At the PBEsol level, AlGa5PAs2Sb3 (space group Cm, No. 8) shows an energy relative to the composition-weighted average of Ga6PAs2Sb3 and Al6PAs2Sb3 in their Cm forms of 10.73 meV/atom. At the PBEsol level, Al3Ga3PAs2Sb3 (space group Cm, No. 8) shows an energy relative to the composition-weighted average of Ga6PAs2Sb3 and Al6PAs2Sb3 in their Cm forms of 20.24 meV/atom.